First-principles data

- Ge(100)-p(2×2) (clean, buckled dimers), surface Ge atom (bonded to 3 Ge, and to W of the adsorbate; 0.2 Å below the adsorbate-free surface's top heavy atom) beside reacted W(CO)6 (split into C5O5W (on Ge) and CO (on Ge)), θ = 0.78 nm⁻²: r2SCAN ΔSCF on r2SCAN+rVV10 geometries (remark: its lab check passed, but had no case like this; a 3p hole stands in for the 3d one; other products may be lower) Ge 3d5/2 core ionization energy (relative to the vacuum level of the surface with no adsorbate, calibrated using one experimental peak) 33.78 eV, Ge 3d5/2 core-level shift with respect to the substrate line -0.02 eV, initial-state Ge 3d5/2 chemical shift referenced to the substrate signal -0.06 eV, ΔBE_final(Ge 3d5/2) vs. substrate peak 0.04 eV
- pristine Si0.5Ge0.5(100) with buckled dimers in a p(2×2) arrangement, surface Ge atom (bonded to H and 3 Si; 0.4 Å below the adsorbate-free surface's top heavy atom) beside reacted HBr (split into Br (on Si) and H (on Ge)), θ = 0.82 nm⁻²: r2SCAN ΔSCF on r2SCAN+rVV10 geometries (remark: its lab check passed, but had no case like this; one random arrangement of the alloy; a 3p hole stands in for the 3d one; other products may be lower) Ge 3d5/2 core ionization energy (relative to the vacuum level of the surface with no adsorbate, calibrated using one experimental peak) 34.18 eV, Ge 3d5/2 core-level shift with respect to the substrate line 0.26 eV, initial-state Ge 3d5/2 chemical shift referenced to the substrate signal 0.06 eV, ΔBE_final(Ge 3d5/2) vs. substrate peak 0.20 eV